First-principles data

compound  symmetry  case  theory  remark  computed bandgap [eV]  expt.
TiV$_5$  -  (110) slab, t$_{film}$ ≈ 14 Å, surface ∥ parent {211}_cubic, outermost V → Nb  HSE06  -  0.0  -
Ta$_5$Nb$_3$Co  Imm2  -  HSE06  -  0.0  -
AlBiS$_2$  R$\bar{3}$m  -  HISS  -  0.0  -
MgHfBi  -  (100) slab, approximately 11 Å in thickness, {110}-oriented in the parent tetragonal frame, mercury in place of the outermost magnesium  HISS  -  0.0  -
Rb$_2$HOBr  P2$_1$/m  -  HISS  -  5.6  -
FeCuSb$_2$O$_6$  R3  -  PBEsol  doubtful: a reported test of magnetic order or of stability may not show what is said of it  0.0  -
NiAs-type BaO (11$\bar{2}$0)  -  3.7 Å thick  r2SCAN+rVV10  -  1.4  bulk BaO (phase not stated): band gap = 3.98 eV (2 K, direct, at X)
SnPbGe$_5$Se$_5$Te$_2$  Imm2  -  HSE06  -  0.4  -
TiRuCoAl  F$\bar{4}$3m  -  LDA  -  0.0  -
LaYRhCu  -  (110) film, about 10 Å thick, with Sc for the outermost La  PBEsol  -  0.0  -
Ta$_3$WRu$_2$  -  (101) slab, roughly 9 Å in thickness, corresponding to a {310} face of the cubic parent  PBEsol  -  0.0  -
SrPtIn (10$\bar{1}$0)  P$\bar{6}$2m  6.6 Å thick  r2SCAN+SOC  -  0.0  -
Cs$_2$ZnSi (010)  Cmcm  7.8 Å thick  HSE06  -  0.0  -
Fe$_7$Ni$_3$ (100)  C2/m  12.6 Å thick  HSE06  -  0.0  -
Li6AsBi  Amm2  -  B1WC  -  0.8  -
Ru  R$\bar{3}$m  -  HISS  -  0.0  Ru (hexagonal, P63/mmc): band gap = 0 eV (a metal, no gap)